DFT results

1. La2Pt3InSi4 (C222), As substituting for Si (site 3 of 3), 1 in 12: r2SCAN+SOC density of states within about 0.4 eV of the Fermi level 0.287 states/eV per atom
2. tetragonal tantalum boride (Ta3B2) (P4/mbm, #127), tantalum-site vanadium (12-fold site), 1 in every 18 substituted: HSE06 density of states within about 0.4 eV of the Fermi level 0.225 states/eV per atom
3. RhPtAl2 (Cmmm): LAK density of states within about 0.4 eV of the Fermi level 0.291 states/eV per atom
4. monoclinic strontium calcium nitride (SrCaN4) (C2, #5), point defect Ba_Sr, 1 in every 4 substituted: PBEsol+SOC density of states within about 0.4 eV of the Fermi level 0.447 states/eV per atom
5. orthorhombic molybdenum platinum germanide (Mo12PtGe3) (Pmmm, #47), point defect Sn_Ge (site 2 of 2), 1 in every 6 substituted: r2SCAN+SOC density of states within about 0.4 eV of the Fermi level 0.516 states/eV per atom
6. hexagonal scandium copper telluride (Sc6CuTe2) (P-62m, #189): PBEsol density of states within about 0.4 eV of the Fermi level 1.121 states/eV per atom
7. trigonal cobalt aluminum silicide (Co2AlSi2) (P-3m1, #164), point defect Li_Al, 11.1% Li substitution: HSE06 density of states within about 0.4 eV of the Fermi level 0.280 states/eV per atom
8. trigonal intermetallic MnFe2Co2 (P3m1, #156): GAM density of states within about 0.4 eV of the Fermi level 1.355 states/eV per atom, spin polarisation near the Fermi level -41.10 %, largest spin moment on one atom 2.758 μB
9. hexagonal holmium chromium germanide (HoCr6Ge6) (P6/mmm, #191): BEEF-vdW density of states within about 0.4 eV of the Fermi level 0.959 states/eV per atom, spin polarisation near the Fermi level -19.72 %, largest spin moment on one atom 3.610 μB
10. AgZnIn (P3m1): HSE06 (remark: doubtful) density of states within about 0.4 eV of the Fermi level 0.289 states/eV per atom
11. cubic intermetallic WMo2Al (Fm-3m, #225), neutral point defect Al_Mo, 32-site supercell: LDA density of states within about 0.4 eV of the Fermi level 0.866 states/eV per atom
12. hexagonal intermetallic YPt2Ni3 (P6/mmm, #191), point defect Dy_Y, 1 in every 6 substituted: PBEsol density of states within about 0.4 eV of the Fermi level 1.194 states/eV per atom, spin polarisation near the Fermi level -20.69 %, largest spin moment on one atom 4.808 μB
13. tetragonal intermetallic VRh2Ga (P4/mmm, #123): HSE06 density of states within about 0.4 eV of the Fermi level 0.495 states/eV per atom
14. Hf2Zr6AsP7 (Fmm2), close pair: SCAN+rVV10 density of states within about 0.4 eV of the Fermi level 0.429 states/eV per atom
15. Ag5InSn (P4/mmm), Ge substituting for Sn, 1 in 4: optB88-vdW (remark: doubtful) density of states within about 0.4 eV of the Fermi level 0.360 states/eV per atom
16. cubic intermetallic Mg2RhAu (Fm-3m, #225), neutral point defect Rh_Mg, 32-site supercell: HISS density of states within about 0.4 eV of the Fermi level 0.341 states/eV per atom